Simulation summary

Task: estimate the DFT (PBEsol) result for Mn5 Sn6 (Immm) (remark: not the ground state).
Answer: net magnetic moment μ 1.2 μ_B/atom

Task: estimate the AM05 result for C2 Ta1 V2 (C2/c) (cell parameters taken from Zr$_{2}$TaC$_{2}$).
Answer: net magnetic moment μ 0.1 μ_B/atom

Q: What does SOGGA give for Co4 Mn3 Sn1 (P4/mmm)?
A: The net magnetic moment μ is 1.6 μ_B/atom.

Task: estimate the rev-vdW-DF2 result for Hf1 S6 Sn1 V1 (P3m1) (AFM, alternating (10-10) planes).
Answer: net magnetic moment μ 0.0 μ_B/atom